DFT results

r2SCAN meta-GGA predicts that the (100) surface of TlAuS2 [Cmcm] has a surface energy of 0.1 J/m².

r2SCAN meta-GGA predicts that a (331)-oriented surface of lanthanum niobium oxide La2Nb2O7 [Fd-3m, No. 227] has a surface energy of 0.9 J/m².

r2SCAN meta-GGA predicts that a (010)-oriented surface of CaB2O4 (calcium metaborate) [P21, No. 4] has a surface energy of 1.0 J/m².

r2SCAN meta-GGA predicts that a (101)-oriented surface of titanium tungsten silicide TiW4Si3 [I4/mcm, No. 140] has a surface energy of 2.3 J/m².